A neutral Ge vacancy (next to 3 Ge and 1 Si) in Ge$_3$Si (space group P$\bar{1}$) (Si-rich environment, 32 atoms per supercell) was studied in PET-OMAD-S (machine-learned potential), where its E$_{form}$ equals 2.47 eV. Within DFT-PBE, a neutral In vacancy in Cu$_2$InGaO$_4$ (space group P$\bar{3}$m1) (supercell size: 32 atoms, reference: pure elements) is found to have an E$_{form}$ of 5.22 eV.